{"compound": "1T-TaSe2", "space_group": "P-3m1", "system": "Al substituting for Ta, under -3% of biaxial strain in the (0001) plane, 25% Al", "method": "r²SCAN", "density of states within about 0.4 eV of the Fermi level [states/eV per atom]": 0.272}
{"compound": "MnP-type platinum monogermanide", "space_group": "Pnma", "system": "Ga substitutional on Ge (Ga_{Ge}), 1 out of 16", "method": "rev-vdW-DF2", "density of states within about 0.4 eV of the Fermi level [states/eV per atom]": 0.260}
{"compound": "ordered TiSi0.875Ge0.125", "space_group": "C2/m", "system": "neutral H at an interstitial site (H_{i}), 32-atom host supercell", "method": "r²SCAN", "density of states within about 0.4 eV of the Fermi level [states/eV per atom]": 0.517}
{"compound": "Ag1 Cu1 Pt1 Zn1", "space_group": "Pmm2", "method": "r2SCAN+SOC", "density of states within about 0.4 eV of the Fermi level [states/eV per atom]": 0.307}
{"compound": "Au5 Sb1", "space_group": "R32", "system": "neutral N at an interstitial site (N_{i}), 24-atom host supercell", "method": "r2SCAN+D4", "density of states within about 0.4 eV of the Fermi level [states/eV per atom]": 0.297}
{"compound": "CoSi2", "space_group": "I4/mmm", "system": "under -0.8% of biaxial strain in the (001) plane", "method": "GGA-PBEsol", "density of states within about 0.4 eV of the Fermi level [states/eV per atom]": 0.344}
{"compound": "Sc6 Te2 V1", "space_group": "P-62m", "method": "r²SCAN", "density of states within about 0.4 eV of the Fermi level [states/eV per atom]": 0.667}
{"compound": "Ag1 Cu5 Sn2", "space_group": "Amm2", "system": "Au substitutional on Cu (Au_{Cu}) (site 1 of 3), 5% Au-doped", "method": "GGA-PBE", "density of states within about 0.4 eV of the Fermi level [states/eV per atom]": 0.258}
{"compound": "Hf2 N3 Ti1", "space_group": "C2/m", "system": "Cl substitutional on N (Cl_{N}) (site 2 of 2), 1 out of 15", "method": "LDA", "density of states within about 0.4 eV of the Fermi level [states/eV per atom]": 0.395}
{"compound": "As1 Ga1 Sc2 Ta2", "space_group": "F222", "method": "r2SCAN+D3(BJ)", "density of states within about 0.4 eV of the Fermi level [states/eV per atom]": 0.385}
{"compound": "ordered PdSi0.75Ge0.25", "space_group": "Pm", "method": "WC", "density of states within about 0.4 eV of the Fermi level [states/eV per atom]": 0.274, "energy of mixing from PdGe and PdSi in the Pnma structure [meV/atom]": 4.550}
{"compound": "S2 Se1 Sn2 Te1", "space_group": "P3m1", "system": "biaxially strained by +1% in the ordered crystal's own (0001) plane", "method": "PBE+D2", "density of states within about 0.4 eV of the Fermi level [states/eV per atom]": 0.249}
{"compound": "PdSi (palladium monosilicide)", "space_group": "P2_13", "system": "Ga substitutional on Si (Ga_{Si}), 1 out of 16", "method": "revTPSS", "density of states within about 0.4 eV of the Fermi level [states/eV per atom]": 0.369}
{"compound": "Ge1 Si1 W1", "space_group": "Amm2", "system": "neutral Si-on-Ge antisite defect (Si_{Ge}) (next to 2 Ge, 3 Si and 5 W), 24-atom host supercell", "method": "GGA-PBEsol", "density of states within about 0.4 eV of the Fermi level [states/eV per atom]": 0.200}
{"compound": "B2 ZrRu", "space_group": "Pm-3m", "system": "Cu substitutional on Ru (Cu_{Ru}), 1 out of 16", "method": "GGA-PBEsol", "density of states within about 0.4 eV of the Fermi level [states/eV per atom]": 0.401}
{"compound": "TaWS4", "space_group": "P-6m2", "method": "LDA", "density of states within about 0.4 eV of the Fermi level [states/eV per atom]": 0.344}
{"compound": "YNi2", "space_group": "Fd-3m", "system": "Co substituting for Ni, 1 in 16", "method": "GGA-PBE", "density of states within about 0.4 eV of the Fermi level [states/eV per atom]": 0.768}
{"compound": "Cu1 P1 Sr1", "space_group": "P6_3/mmc", "system": "Ni substitutional on Cu (Ni_{Cu}), 12.5% Ni-doped", "method": "RPBE", "density of states within about 0.4 eV of the Fermi level [states/eV per atom]": 0.189}
{"compound": "AlB2-type yttrium diboride", "method": "GGA-PBE", "density of states within about 0.4 eV of the Fermi level [states/eV per atom]": 0.330}
{"compound": "Ge3 Si2 Sn1", "space_group": "P3m1", "system": "neutral Sn-on-Ge antisite defect (Sn_{Ge}) (next to 1 Si and 3 Sn), 24-atom host supercell", "method": "GGA-PBE", "density of states within about 0.4 eV of the Fermi level [states/eV per atom]": 0.110}
{"compound": "C3 Hf3 Mo2 N3 W1", "space_group": "P31m", "method": "GGA-PBEsol", "density of states within about 0.4 eV of the Fermi level [states/eV per atom]": 0.362, "energy of mixing from HfMoCN and HfWCN in the P3m1 structure [meV/atom]": -1.314}
{"compound": "Al1 Ga1 Hf4 Zr2", "space_group": "Pmm2", "method": "GGA-PBEsol", "density of states within about 0.4 eV of the Fermi level [states/eV per atom]": 0.942}
{"compound": "Co4 Fe5 Pd1", "space_group": "P4/mmm", "system": "Ru substitutional on Co (Ru_{Co}) (8-fold site), 25% Ru-doped", "method": "AM05", "density of states within about 0.4 eV of the Fermi level [states/eV per atom]": 1.032, "spin polarisation near the Fermi level [%]": -39.52, "net spin moment of the cell [μB]": 17.79, "largest spin moment on one atom [μB]": 2.825}
{"compound": "Ge1 Sb1 Sc1 Te4", "space_group": "R3m", "system": "neutral Sc-on-Sb antisite defect (Sc_{Sb}), 28-atom host supercell", "method": "LDA", "remark": "doubtful", "density of states within about 0.4 eV of the Fermi level [states/eV per atom]": 0.180}